Computed values

CCSD(T)//ωB97X-D3(BJ) predicts that the gas-phase dissociative ionization e⁻ + FeH2(CO)2 → FeH(CO)2 + H⁺ + 2 e⁻ (remark: not checked against measurements; some of this molecule's thresholds have a large triples correction; a ground state's spin is unsure) has an Eth (thermochemical, 0 K) of 16.24 eV.
vdW-DF2 predicts that MeCHO adsorbed on Ru(0001), with a quarter layer of O in hcp hollows (2×2) (coverage 0.99 per nm², intact) (remark: not checked against measurements) has a binding energy to the surface (negative if bound) of -0.83 eV.
r2SCAN+rVV10 gives a freestanding HfO2 membrane with (011) faces and 8 cation layers, derived from the polar oIII polymorph (Pca2_1) (polar axis: c, adsorbed NH3: 3 per face, cell area: 37 Å²) (remark: not checked against measurements) a cation Bader charge averaged over cation layer 7 (layer 1 at the positive polar face) of 2.65 e and a cation Bader charge averaged over cation layer 8 (layer 1 at the positive polar face) of 2.63 e.
r2SCAN+rVV10 on rescaled rev-vdW-DF2 geometries gives N-substituted TaSi2(10-12) (Si-terminated, one Si → N, site depth 1.9 Å) (N moves off-site on relaxation) (remark: the same calculation in rev-vdW-DF2 missed its lab check on pure metals) a substitutional incorporation energy (N source: gaseous NH3 minus 3/2 H2, Si sink: crystalline Si) of 2.21 eV and an E_segr from a like site at 4.2 Å depth to this site (negative if exothermic) of -0.97 eV.
rev-vdW-DF2 gives WOI_ads → WO_ads + I_ads on silicon-terminated tetragonal WSi2(112) (remark: the surface itself rearranges) a TS W···I distance (bond cleavage) of 3.43 Å, a TS imaginary mode frequency with a frozen slab (absolute value) of 24 cm⁻¹, a q_ads(TS), net Bader charge of -1.13 e and a zero-point energy correction to the forward activation energy of -0.01 eV.
rev-vdW-DF2//r2SCAN+rVV10 gives the reaction Hf(CH3COO)3* + F* → Hf vacancy + HfF(CH3COO)3(g) at a top Hf atom (originally bonded to 6 F) on (100) facet of HfF4 (1.52 nm² slab cell) (remark: not checked against measurements) an E_des of the etch product of 4.23 eV.
ωB97X-D3(BJ) gives gaseous ZnMeCl⁻ (doublet, anion of: chloro(methyl)zinc) a Hirshfeld charge of the zinc atom of -0.04 e, a charge on the methyl ligand from Hirshfeld population analysis of -0.41 e, a Hirshfeld charge of the chlorine atom of -0.55 e, a Hirshfeld atomic spin population of zinc of 0.76, an integrated Hirshfeld spin density on the methyl group of 0.17 and a Hirshfeld atomic spin population of chlorine of 0.07.
HSE06 on r2SCAN geometries predicts that a Ga atom (neighbours O at 1.80, 1.86 and 1.89 Å; nearest metal Ga at 2.95 Å; 1.78 Å from the defect) with the most spin in its sphere at an O vacancy (charge +1; the missing O was bonded to 3 Ga; nearest metals Ga at 1.8 Å, Ga at 1.8 Å, Ga at 2.8 Å, Ga at 3.1 Å and Ga at 3.6 Å) in am-Ga2O3 (remark: not checked against measurements; a learned potential made the glass; this method's Ga and In couplings were 30 to 70% too small in two measured radicals; the isotropic part lacks core polarization; this form is never the stable one in HSE06) has an isotropic hyperfine parameter for ⁶⁹Ga of 1842 MHz, a principal value of A(⁶⁹Ga) with the smallest magnitude of 1773 MHz, a ⁶⁹Ga hyperfine tensor eigenvalue of second-largest magnitude of 1776 MHz and a principal value of A(⁶⁹Ga) with the largest magnitude of 1976 MHz.
r2SCAN+rVV10 gives ZrO2 in the tetragonal P42/nmc phase with 6.25% gadolinium and 6.25% niobium substitution on the cation sublattice (fully relaxed, single Zr28Gd2Nb2O64 SQS) a Z*(Gd), mean of 4.10 e, a Z*(Zr), mean of 5.46 e, a Z*(Nb), mean of 6.09 e and a Z*(O), mean of -2.71 e.
ωB97M-V//ωB97X-D3(BJ) predicts that the gas-phase dissociative electron attachment e⁻ + SiH2ClBr → SiH2Cl⁻ + Br (remark: not checked against measurements) has an Eth (thermochemical, 0 K) of 2.04 eV.
optB88-vdW//rev-vdW-DF2 predicts that the surface reaction CH3CNC(CH3)NC(CH2)CH2* → CH2C(CH2)NC(CH3)NCCH2* + H* on the Ni-terminated δ-Ni2Si(100) surface (axes b < a < c) (remark: the same calculation in rev-vdW-DF2 missed its lab check) has an Ea from the adsorbed reactant of 0.79 eV.
rev-vdW-DF2 predicts that the reaction Rh(EtCp)(chd)* → Rh(chd)* + (EtCp)* on Rh(211) (chd: 1,3-cyclohexadiene) (remark: this method missed its lab check; DFT didn't follow the whole path; the saddle is mainly another motion than the bond's breaking) has an Ea from the adsorbed reactant of 0.17 eV and an ETS − E(gas-phase reactant) of -3.45 eV.
r2SCAN gives the (21-34) twin boundary in WC-type MoP (remark: not checked against measurements) an interfacial work of separation of 2.82 J/m2.
LAK on r2SCAN geometries predicts that an O atom (bonded to 2 Ga and 1 Zn; to 1 Ga and 2 Zn without the defect; 3.41 Å from the defect) at interstitial H (charge -1; as a hydroxyl; nearest metals Ga at 2.4 Å, Ga at 2.4 Å, Zn at 2.9 Å, Ga at 2.9 Å and Ga at 3.3 Å) in a-GaZnO (Ga:Zn = 5:1) (remark: such values missed their lab check; a learned potential made the glass; metals trap two of the electrons, and in HSE06 such forms are almost never as stable as charge +1) has an electric quadrupole coupling constant C_Q of the O-17 nucleus of 4.69 MHz.
ωB97X-D3(BJ) gives the gas-phase oxidative addition MoCp(CO)(NO) + Si2H6 → Mo(SiH3)2Cp(CO)(NO) a silicon–silicon distance for the ruptured bond in the reaction product of 4.68 Å, a bond order (Mayer) of the cleaved silicon–silicon bond in the reaction product of 0.00, an interatomic distance R(Mo-Si) of the newly created bond in the product of 2.51 Å, a Mayer bond order of the new Mo-Si bond in the product of 0.82 and a Hirshfeld partial charge on Mo in the reaction product of 0.31 e.
r2SCAN gives a Cr substitutional on Zr (Cr(Zr)) in tetragonal ZrO2 (remark: a lower state may be missing; this charge state isn't settled) a local magnetic moment on the Cr atom in charge state -4, within its PAW sphere of 3.36 μB.
r2SCAN-D4//PBE0-D3(BJ) gives the gas-phase reaction HfBr4 + NH3 → HfBr3(NH2) + HBr (remark: not checked against measurements) an enthalpy of reaction at 298 K of 74.2 kJ mol⁻¹.
ωB97M-V without VV10//ωB97X-D3(BJ) predicts that gaseous Ga(O)Me (name: methyloxogallium) has a μ_tot of 5.89 D.
PBE0-D3(BJ)/SMD//B3LYP-D4 gives the aqueous cleavage of the Si-Ge bond of Si(GeH3)F2-GeH3 (a cluster model of SiGe) by F⁻ (3 further explicit waters, etchant at 1 mol/L, an alternative to the lowest path found, associative path) (remark: this method missed its lab check; rough, as a constrained structure stands in for a saddle; ωB97M-V's barriers for Ge and SiGe are far above those from measured etch rates) a ΔG‡ at 25 °C (maximum rise in G from the reactants or any prior minimum) of 47.0 kJ mol⁻¹.
LAK on r2SCAN geometries gives an O atom (bonded to 2 In and 2 Zn; 2.62 Å from the defect) at an O vacancy holding two H (charge +2; as one H on metal and a hydroxyl; the missing O was bonded to 3 In and 1 Zn; nearest metals Zn at 1.9 Å, In at 2.0 Å, In at 2.3 Å, In at 2.9 Å and Zn at 3.7 Å) in amorphous InGaZnO_x (In/Ga/Zn molar ratio 1/1/2) (remark: such values missed their lab check; a learned potential made the glass) an electric quadrupole coupling constant C_Q of the O-17 nucleus of 2.60 MHz.
r2SCAN+rVV10 gives wurtzite GaN doped with 16.7% Lu on the cation sites (film orientation (0001), -2% biaxial strain, Ga40Lu8N48 simulation cell, one quasi-random structure) a cell volume divided by the number of cation sites of 23.54 Å3, a ratio of lattice constants c/a of 1.659, a mean dimensionless internal parameter, u of 0.3742 and a mean in-plane stress (tensile positive) of -7.4 GPa.
optB88-vdW//rev-vdW-DF2 gives splitting of chemisorbed SiF2 into adsorbed SiF and a fluorine adatom on Si-terminated Mo5Si3(110) (remark: not checked against measurements) a reaction energy E_rxn, non-interacting separate adsorbates of 0.54 eV.
r2SCAN-D4//ωB97X-D3(BJ) gives dissociative electron ionisation of isolated SiH3(SH) (products: SiH3, SH⁺, 2 e⁻) (remark: not checked against measurements) an Eth (thermochemical, 0 K) of 13.93 eV.
PBEsol + Boltzmann transport with a constant relaxation time predicts that trigonal Rb2Hg7 (P-3m1, trigonal) (at the r2SCAN equilibrium geometry) (remark: the same calculation in r2SCAN missed its lab check on Hall coefficients for a constant mean free path) has an ordinary RH at 295 K (H ∥ a, low-field limit, negative if electron-like) of -2.64 ×10⁻¹⁰ m³/C, a 295 K low-field ordinary Hall coefficient (B along c, electrons negative, holes positive) of 6.61 ×10⁻¹⁰ m³/C and an ordinary RH at 295 K (low-field limit, directional average, negative if electron-like) of 0.443 ×10⁻¹⁰ m³/C.
r2SCAN+rVV10//rev-vdW-DF2 gives CNH(ads) → NH(ads) + C(ads) on θ-CuAl2(001) with Al termination (remark: not checked against measurements) a reaction energy E_rxn, non-interacting separate adsorbates of -1.44 eV.
binary-encounter-Bethe (BEB) theory on Hartree-Fock orbitals with an ωB97M-V threshold gives gaseous Si(CF3)Cl (name: chloro(trifluoromethyl)silicon) (remark: not checked against measurements) an electron collisional ionisation rate coefficient in a Maxwellian plasma with kT_e = 2 eV of 1.7e-16 m³/s, an electron collisional ionisation rate coefficient in a Maxwellian plasma with kT_e = 3 eV of 1.4e-15 m³/s, an electron collisional ionisation rate coefficient in a Maxwellian plasma with kT_e = 5 eV of 9.8e-15 m³/s and an electron collisional ionisation rate coefficient in a Maxwellian plasma with kT_e = 10 eV of 5.6e-14 m³/s.
r2SCAN on HSE06 geometries predicts that Cu on Si's site in 4H-SiC (P63mc) (4H polytype, charge -1, spin 1, on the hexagonal site of Si, about C3v symmetry, nucleus: C with 4 Si at 1.88 to 1.89 Å, 4.8 Å from the atom with the most spin, mean of 3 alike) (remark: not fully relaxed; in a test radical the isotropic part was over 25% off the all-electron value) has a carbon-13 contact hyperfine coupling of 3.01 MHz and a b(¹³C) (where A∥ = a + 2b) of 0.99 MHz.
RPBE + transition-state theory with r2SCAN vibrations predicts that CuAl (C2/m) (stoichiometric crystal, cell with β = 125°) (remark: the same calculation in r2SCAN missed its lab check on diffusion in compounds; leaves out a mechanism that could be faster; a lower path may exist) has an Arrhenius activation energy of the c-axis mass-transport diffusion coefficient of Al (not the tracer coefficient) at 300 °C of 1.71 eV, a log10 of the mass-transport (non-tracer) diffusion coefficient of Al along the c axis in cm²/s at 100 °C of -23.2, a log10 of the mass-transport (non-tracer) diffusion coefficient of Al along the c axis in cm²/s at 300 °C of -15.3 and a log10 of the mass-transport (non-tracer) diffusion coefficient of Al along the c axis in cm²/s at 400 °C of -13.0.
rev-vdW-DF2 predicts that the band of the umbrella of CH3 bonded to In (2 modes per cell) at the reacting site after the step O-H* + InMe3 → O-InMe2* + CH4 on α-cristobalite SiO2(101) with 4.9 single silanols per nm² (1.6 nm² cell) (remark: such values missed their lab check in r2SCAN+rVV10; the product may have lower forms) has an intensity-weighted centroid of the harmonic frequencies of 1158 cm⁻¹.
r2SCAN+rVV10 gives the reaction Si-H + HF → Si-F + H2 of one molecule with one Si-H bond in silicon-rich a-SiN:H ([H] = 13 at.%, cell composition Si52N56H16) (at one 1.48 Å bond picked as typical, with the attacked Si bonded to 1 H and 3 N, and the leaving H to 1 Si, in the product) (remark: the glass is a bond-switching model) a Bader charge on Si at the site of attack of 3.15 e and a partial charge (Bader) on the molecule's F of -0.86 e.
rev-vdW-DF2 gives cyclo[C(CH2CH3)(Si)CHCHCHCH] adsorbed on Ni/Si-terminated NiSi(010) (axes b < a < c) a nearest surface Ni distance from adsorbate Si of 2.27 Å, a shortest bond from adsorbate Si to surface Si of 2.29 Å, a nearest surface Si distance from adsorbate C of 1.93 Å, a nearest surface Ni distance from adsorbate C of 2.15 Å, a longest carbon-carbon bond length in the adsorbate of 1.56 Å and a C-Si bond length of the adsorbed species of 2.00 Å.
DD-RSH-CAM predicts that F in an interstitial position (F(i)) in monoclinic As2Se3 (C2/m, monoclinic) (remark: a lower state may be missing; this method missed its lab check) has a (+/-) charge transition level above the VBM of 0.32 eV and a (+/-) charge transition level below the CBM of 0.61 eV.